Relaxed structures from a DFT study of interstitial Cu at the P core of the 30° Shockley partial in BP (F-43m)

They can include metastable forms and reference structures, such as a clean host or a free molecule. Learned potentials proposed many of the starting structures, and made any amorphous part.

The defect in the dipole's cell (B288CuP288, charge +1), relaxed in r2SCAN:
577
Lattice="17.1489 -15.7539 0.7958 16.2748 15.7539 -0.6512 0 0 12.8304" pbc="T T T"
P 10.007 7.543 -0.248
B 11.88 8.191 -0.155
B 22.995 8.185 -0.197
P 13.777 4.909 -0.102
P 19.338 4.908 -0.082
B 15.629 5.561 -0.081
B 21.174 5.569 -0.125
P 15.61 7.525 -0.094
P 21.156 7.522 -0.135
B 17.463 8.175 -0.09
P 17.467 10.137 -0.069
P 11.894 10.167 -0.136
B 13.77 10.807 -0.077
B 19.317 10.785 -0.088
P 17.548 2.288 -0.013
B 13.823 2.944 -0.046
B 19.38 2.948 -0.038
P 19.339 12.747 -0.037
P 13.814 12.774 -0.014
B 15.688 13.429 0.01
P 10.337 -0.374 0.147
P 15.793 -0.334 0.087
B 12.129 0.312 0.077
B 17.622 0.324 0.067
B 10.367 -2.35 0.243
B 21.468 -2.277 0.211
P 23.416 -5.538 0.357
B 8.579 -5.032 0.377
B 25.288 -4.859 0.447
P 8.581 -3.122 0.373
P 25.292 -2.856 0.406
P 6.72 -5.634 0.467
B 4.903 -2.358 0.569
B 27.21 -2.252 0.728
P 4.949 -0.366 0.694
B 3.17 0.327 0.783
P 32.962 -0.338 0.923
P 3.345 2.307 0.946
B 31.148 0.335 0.967
B 5.237 2.956 1.002
P 27.366 -0.282 1.088
P 5.292 4.928 1.085
B 27.599 3.023 1.228
B 7.168 5.577 1.217
P 27.618 4.964 1.256
B 9.07 8.219 1.319
P 9.162 2.23 1.411
P 25.768 2.395 1.411
P 10.974 4.904 1.419
B 23.935 5.606 1.373
P 23.924 7.545 1.38
B 11.013 2.932 1.494
B 22.143 2.966 1.505
P 16.563 4.905 1.532
P 22.107 4.924 1.466
B 12.834 5.564 1.481
B 18.408 5.559 1.521
P 12.818 7.535 1.464
P 18.388 7.518 1.509
B 14.681 8.182 1.505
B 20.233 8.17 1.481
P 14.69 10.15 1.528
P 20.231 10.123 1.497
B 16.551 10.799 1.545
P 7.673 -0.552 1.592
B 20.406 0.333 1.642
P 14.769 2.286 1.582
P 20.319 2.296 1.565
B 16.61 2.943 1.579
P 16.589 12.764 1.602
B 18.445 13.419 1.593
B 16.817 -12.771 1.742
P 13.029 -0.346 1.713
P 18.576 -0.329 1.673
P 24.075 -0.273 1.667
B 9.384 0.282 1.718
B 14.858 0.322 1.682
P 14.962 -13.434 1.751
P 16.859 -10.806 1.801
B 18.717 -10.151 1.814
P 18.739 -8.183 1.843
B 15.033 -7.53 1.842
P 15.02 -5.571 1.832
B 16.864 -4.913 1.821
P 11.291 -2.986 1.847
P 16.823 -2.95 1.776
B 13.113 -2.309 1.789
B 18.665 -2.292 1.773
B 13.184 -10.14 1.852
P 13.189 -8.187 1.87
B 20.6 -7.526 1.88
P 20.597 -5.556 1.867
B 11.32 -4.944 1.885
B 22.458 -4.894 1.926
P 22.429 -2.922 1.862
B 24.282 -2.23 1.921
P 24.348 -8.189 2.018
B 9.498 -7.567 1.967
P 9.491 -5.626 1.974
B 7.649 -2.446 1.964
B 25.763 0.536 1.987
P 26.233 -5.543 2.095
B 5.799 -4.989 2.094
P 5.809 -3.046 2.124
B 28.118 -4.918 2.252
P 28.154 -2.946 2.319
B 6.016 0.267 2.264
B 30.056 -2.313 2.394
P 2.259 -0.348 2.369
B 0.444 0.33 2.416
P 30.243 -0.333 2.558
B 28.464 0.338 2.634
P 6.17 2.225 2.57
P 28.511 2.332 2.776
P 8.153 4.942 2.832
B 8.125 2.863 2.862
B 26.699 5.615 2.882
B 24.84 3.114 2.978
P 24.84 5.013 2.972
B 10.03 5.566 2.988
P 10.013 7.555 2.959
B 23.002 8.177 3.011
P 11.976 2.273 3.142
P 23.057 2.333 3.114
P 13.775 4.907 3.106
P 19.341 4.907 3.124
B 15.628 5.561 3.127
B 21.18 5.567 3.082
P 15.61 7.525 3.113
P 21.159 7.521 3.072
B 11.884 8.197 3.054
B 17.464 8.175 3.117
P 17.47 10.139 3.137
P 11.894 10.173 3.074
B 13.769 10.81 3.134
B 19.322 10.788 3.119
B 23.091 0.355 3.218
P 17.552 2.288 3.193
B 13.823 2.941 3.162
B 19.386 2.947 3.168
P 13.809 12.777 3.199
P 19.354 12.75 3.168
B 15.682 13.43 3.223
P 17.715 -13.439 3.334
P 15.809 -0.333 3.29
P 21.303 -0.315 3.282
B 12.072 0.309 3.306
B 17.64 0.325 3.27
B 14.071 -12.761 3.383
B 19.585 -12.775 3.354
P 14.099 -10.801 3.436
P 19.631 -10.808 3.417
B 15.947 -10.147 3.417
P 15.958 -8.184 3.441
B 17.81 -7.529 3.444
P 17.799 -5.566 3.434
B 14.089 -4.92 3.436
P 14.051 -2.961 3.394
P 19.611 -2.946 3.401
B 15.884 -2.297 3.368
B 21.457 -2.277 3.422
P 10.239 -0.387 3.374
B 21.496 -10.149 3.455
P 10.427 -8.203 3.547
P 21.536 -8.175 3.499
B 12.265 -7.538 3.486
P 12.254 -5.586 3.478
B 19.651 -4.91 3.454
B 10.354 -2.34 3.453
B 23.41 -7.522 3.59
P 23.417 -5.536 3.563
B 8.554 -4.968 3.591
P 8.541 -3.009 3.588
P 25.305 -2.868 3.607
P 6.718 -5.63 3.676
B 25.295 -4.864 3.652
B 4.934 -2.364 3.774
B 27.235 -2.263 3.918
P 5.064 -0.389 3.877
B 25.799 0.531 3.874
B 3.237 0.312 3.962
P 27.477 -0.296 4.187
P 32.94 -0.338 4.154
B 31.121 0.335 4.203
P 3.339 2.293 4.152
B 5.206 2.922 4.198
P 5.244 4.963 4.281
B 27.614 3.029 4.406
B 7.179 5.645 4.419
P 25.792 2.389 4.476
P 27.623 4.967 4.456
B 9.078 8.227 4.532
Cu 7.231 3.579 4.572
P 10.967 4.899 4.634
B 23.934 5.607 4.607
P 23.924 7.546 4.604
P 9.2 2.182 4.692
B 11.029 2.924 4.709
B 22.138 2.967 4.723
P 16.564 4.905 4.739
P 22.104 4.925 4.682
B 12.831 5.561 4.69
B 18.408 5.559 4.728
P 12.818 7.534 4.672
P 18.387 7.518 4.716
B 14.682 8.181 4.713
B 20.231 8.168 4.688
P 14.692 10.148 4.735
P 20.228 10.12 4.707
P 24.18 -0.268 4.764
P 14.772 2.286 4.788
P 20.314 2.297 4.782
B 16.612 2.943 4.785
B 16.554 10.797 4.751
P 16.593 12.763 4.806
B 18.452 13.418 4.797
P 13.047 -0.345 4.903
P 18.566 -0.329 4.898
B 14.869 0.322 4.877
B 20.389 0.333 4.873
P 14.957 -13.434 4.967
B 16.815 -12.77 4.957
P 16.859 -10.806 5.013
B 18.72 -10.149 5.029
B 15.034 -7.529 5.05
P 15.019 -5.57 5.041
B 16.863 -4.913 5.03
P 11.295 -2.986 5.049
P 16.821 -2.951 4.985
B 13.117 -2.309 4.991
B 18.662 -2.293 4.984
B 9.286 0.242 4.996
B 13.187 -10.138 5.057
P 13.191 -8.185 5.078
P 18.74 -8.182 5.053
B 20.603 -7.527 5.093
P 20.601 -5.555 5.077
B 11.322 -4.944 5.088
B 22.465 -4.891 5.134
P 22.44 -2.915 5.067
B 24.306 -2.223 5.112
P 24.353 -8.161 5.236
B 9.498 -7.568 5.164
P 9.493 -5.628 5.162
P 26.234 -5.536 5.306
B 5.793 -4.994 5.306
B 7.624 -2.443 5.262
P 5.796 -3.054 5.352
B 28.115 -4.91 5.465
P 28.146 -2.935 5.537
B 5.899 0.266 5.545
B 30.042 -2.306 5.609
P 2.289 -0.35 5.559
B 0.473 0.33 5.607
P 7.614 -0.556 5.67
P 30.157 -0.323 5.793
B 28.313 0.361 5.873
P 6.132 2.186 5.92
P 28.467 2.338 5.988
B 26.704 5.605 6.088
B 24.902 2.961 6.177
P 8.191 4.918 6.191
P 24.872 4.933 6.175
B 10.047 5.57 6.212
P 10.017 7.556 6.171
B 22.995 8.185 6.218
P 23.082 2.314 6.315
B 8.223 2.833 6.257
P 13.777 4.909 6.316
P 19.337 4.908 6.333
B 15.629 5.561 6.334
B 21.174 5.569 6.29
P 15.61 7.525 6.322
P 21.156 7.522 6.28
B 11.887 8.197 6.261
B 17.463 8.174 6.325
P 17.467 10.137 6.346
P 11.898 10.172 6.28
B 13.772 10.81 6.339
B 19.317 10.784 6.328
B 23.225 0.359 6.399
P 11.989 2.273 6.359
P 17.547 2.288 6.403
B 13.83 2.944 6.373
B 19.38 2.948 6.377
P 19.338 12.745 6.38
P 13.816 12.776 6.402
B 15.689 13.43 6.426
P 17.726 -13.439 6.542
P 15.793 -0.334 6.502
P 21.376 -0.316 6.469
B 12.132 0.309 6.494
B 17.622 0.324 6.482
B 14.049 -12.768 6.594
B 19.596 -12.778 6.569
P 14.091 -10.804 6.645
P 19.641 -10.81 6.633
B 15.943 -10.149 6.627
P 15.957 -8.186 6.649
P 17.801 -5.565 6.641
B 14.086 -4.92 6.644
P 14.046 -2.96 6.603
P 19.617 -2.943 6.607
B 15.879 -2.297 6.577
B 21.468 -2.278 6.627
P 10.343 -0.382 6.572
B 21.512 -10.157 6.701
P 21.54 -8.18 6.715
B 12.263 -7.54 6.694
B 17.81 -7.53 6.653
P 12.249 -5.586 6.687
B 19.654 -4.908 6.662
B 10.37 -2.355 6.662
P 10.422 -8.202 6.754
B 23.411 -7.525 6.813
P 23.416 -5.536 6.778
B 8.579 -5.034 6.793
P 8.581 -3.124 6.791
P 25.293 -2.856 6.822
P 6.72 -5.635 6.883
B 25.29 -4.859 6.865
B 4.902 -2.364 6.99
B 27.211 -2.251 7.144
P 4.947 -0.374 7.127
B 3.17 0.326 7.202
P 32.962 -0.338 7.34
B 31.148 0.336 7.384
P 3.345 2.306 7.38
P 27.366 -0.282 7.504
B 5.24 2.951 7.476
P 5.303 4.922 7.513
B 27.599 3.023 7.643
P 27.618 4.964 7.671
B 7.18 5.564 7.696
B 9.072 8.217 7.741
P 25.768 2.395 7.826
B 23.935 5.606 7.788
P 23.924 7.544 7.795
P 9.178 2.225 7.901
B 11.024 2.93 7.921
B 22.142 2.966 7.92
P 10.982 4.904 7.853
P 16.564 4.905 7.949
P 22.106 4.924 7.881
B 12.838 5.565 7.904
B 18.408 5.559 7.937
P 12.819 7.536 7.883
P 18.388 7.519 7.925
B 14.682 8.183 7.921
B 20.233 8.17 7.896
P 20.231 10.123 7.913
P 14.691 10.15 7.944
P 7.674 -0.548 8.018
P 14.771 2.286 8.002
P 20.318 2.297 7.981
B 16.611 2.943 7.996
B 16.552 10.799 7.961
P 16.589 12.764 8.018
B 18.446 13.42 8.01
P 13.03 -0.346 8.132
P 18.576 -0.329 8.088
P 24.075 -0.273 8.083
B 9.39 0.276 8.143
B 14.859 0.322 8.098
B 20.405 0.333 8.057
P 14.963 -13.434 8.168
B 16.818 -12.771 8.162
P 16.861 -10.807 8.22
B 18.721 -10.152 8.238
P 15.02 -5.571 8.247
B 16.864 -4.913 8.236
P 16.823 -2.95 8.191
B 13.114 -2.309 8.205
B 18.665 -2.292 8.188
B 13.184 -10.14 8.267
P 13.189 -8.187 8.286
P 18.741 -8.184 8.261
B 15.033 -7.53 8.257
B 20.603 -7.529 8.304
P 20.598 -5.558 8.286
B 11.32 -4.944 8.302
B 22.459 -4.895 8.346
P 11.292 -2.987 8.267
P 22.429 -2.923 8.279
B 24.282 -2.23 8.337
P 24.352 -8.197 8.449
B 9.498 -7.568 8.383
P 9.491 -5.627 8.39
B 7.649 -2.444 8.381
B 25.763 0.536 8.402
P 26.234 -5.544 8.513
B 5.8 -4.989 8.511
P 5.811 -3.047 8.544
B 28.118 -4.918 8.668
P 28.154 -2.946 8.735
B 6.025 0.289 8.694
B 30.056 -2.313 8.809
P 2.261 -0.347 8.789
B 0.446 0.331 8.833
P 30.242 -0.333 8.973
B 28.464 0.338 9.05
P 6.211 2.254 9.055
P 28.511 2.332 9.191
P 8.136 4.873 9.331
B 26.698 5.615 9.297
B 8.131 2.868 9.375
B 24.839 3.114 9.393
P 24.84 5.013 9.387
B 10.01 5.553 9.412
P 10.008 7.544 9.379
B 23.002 8.176 9.426
P 23.057 2.334 9.529
P 13.777 4.907 9.526
P 19.342 4.907 9.54
B 15.629 5.561 9.544
B 21.18 5.567 9.497
P 15.611 7.525 9.529
P 21.159 7.521 9.487
B 11.88 8.193 9.47
B 17.464 8.176 9.533
P 11.892 10.17 9.49
B 13.767 10.809 9.55
B 19.323 10.79 9.534
B 23.09 0.355 9.634
P 11.974 2.274 9.568
P 17.553 2.288 9.61
B 13.822 2.941 9.583
B 19.387 2.947 9.583
P 17.47 10.139 9.553
P 13.808 12.776 9.615
P 19.356 12.753 9.584
B 15.681 13.429 9.639
P 15.81 -0.333 9.706
P 21.303 -0.314 9.697
B 12.072 0.31 9.723
B 17.641 0.325 9.685
P 17.717 -13.439 9.755
B 14.07 -12.761 9.799
B 19.587 -12.775 9.782
P 19.644 -10.809 9.841
B 15.946 -10.147 9.833
P 17.799 -5.565 9.849
P 14.052 -2.961 9.81
P 19.611 -2.946 9.817
B 15.884 -2.297 9.784
B 21.456 -2.276 9.838
P 10.239 -0.383 9.799
P 14.098 -10.801 9.851
B 21.52 -10.163 9.9
P 15.958 -8.184 9.856
P 21.542 -8.185 9.921
B 12.265 -7.539 9.902
B 17.81 -7.529 9.86
P 12.254 -5.586 9.894
B 14.089 -4.92 9.851
B 19.651 -4.91 9.87
B 10.354 -2.337 9.873
P 10.427 -8.203 9.962
B 23.412 -7.529 10.016
P 23.419 -5.542 9.983
B 8.554 -4.967 10.006
P 8.541 -3.007 10.005
P 25.305 -2.869 10.023
P 6.718 -5.63 10.092
B 25.294 -4.866 10.069
B 4.937 -2.357 10.192
B 27.234 -2.264 10.334
P 5.074 -0.378 10.3
B 25.799 0.531 10.289
B 3.244 0.319 10.379
P 27.477 -0.296 10.603
P 32.939 -0.338 10.569
B 31.121 0.335 10.618
P 3.368 2.301 10.57
B 5.264 2.944 10.643
P 5.306 4.92 10.714
B 27.613 3.029 10.821
P 25.792 2.389 10.891
P 27.623 4.967 10.871
B 7.186 5.556 10.875
B 9.069 8.217 10.947
B 23.934 5.607 11.022
P 23.924 7.546 11.019
P 9.121 2.228 11.069
B 10.994 2.921 11.12
B 22.138 2.968 11.138
P 10.962 4.897 11.051
P 22.105 4.925 11.097
B 12.827 5.559 11.107
B 18.409 5.559 11.143
P 12.816 7.531 11.088
P 18.387 7.518 11.132
B 14.68 8.18 11.128
B 20.232 8.168 11.103
P 14.691 10.147 11.15
P 20.228 10.121 11.122
P 24.18 -0.268 11.179
P 14.773 2.286 11.204
P 20.315 2.297 11.197
B 16.612 2.943 11.201
P 16.566 4.906 11.155
B 16.553 10.798 11.166
P 16.593 12.763 11.221
B 18.451 13.42 11.211
P 13.046 -0.345 11.319
P 18.566 -0.329 11.313
B 14.868 0.322 11.292
B 20.389 0.333 11.288
P 14.956 -13.434 11.382
B 16.812 -12.77 11.373
P 16.86 -10.806 11.427
B 18.721 -10.149 11.443
B 16.863 -4.913 11.445
P 16.821 -2.951 11.401
B 13.117 -2.308 11.407
B 18.662 -2.292 11.399
B 9.276 0.275 11.404
B 13.186 -10.138 11.472
P 13.19 -8.186 11.493
P 18.741 -8.182 11.468
B 15.033 -7.529 11.465
B 20.604 -7.528 11.508
P 15.019 -5.57 11.456
P 20.601 -5.556 11.491
B 11.322 -4.944 11.503
B 22.464 -4.889 11.549
P 11.295 -2.986 11.465
P 22.44 -2.914 11.481
B 24.305 -2.223 11.527
P 24.352 -8.204 11.65
B 9.498 -7.568 11.579
P 9.493 -5.628 11.577
P 26.23 -5.543 11.721
B 5.794 -4.992 11.721
B 7.623 -2.437 11.677
P 5.797 -3.053 11.766
B 28.111 -4.914 11.88
P 28.144 -2.937 11.952
B 30.04 -2.308 12.024
P 2.29 -0.347 11.971
B 0.474 0.331 12.021
B 5.911 0.308 11.963
P 7.612 -0.544 12.078
P 30.156 -0.324 12.208
B 28.313 0.361 12.288
P 6.183 2.268 12.256
P 28.466 2.337 12.403
P 8.128 4.879 12.517
B 26.704 5.605 12.503
B 8.117 2.879 12.566
B 24.902 2.961 12.592
P 24.873 4.932 12.59
B 10.005 5.553 12.615
P 23.082 2.314 12.73
B 23.225 0.359 12.814
P 11.977 2.275 12.762
P 21.376 -0.316 12.884
P 17.726 -13.439 12.953
B 14.048 -12.768 13.009
B 19.594 -12.777 12.974
P 19.644 -10.81 13.042
B 15.941 -10.149 13.04
P 14.047 -2.96 13.018
P 19.616 -2.942 13.022
B 15.88 -2.297 12.992
P 14.09 -10.804 13.059
B 21.517 -10.162 13.098
P 15.956 -8.185 13.063
P 21.541 -8.184 13.124
B 12.263 -7.54 13.109
B 17.809 -7.529 13.067
P 12.249 -5.586 13.102
P 17.8 -5.564 13.056
B 14.086 -4.92 13.06
B 19.654 -4.907 13.075
P 10.422 -8.202 13.169
B 23.41 -7.525 13.214
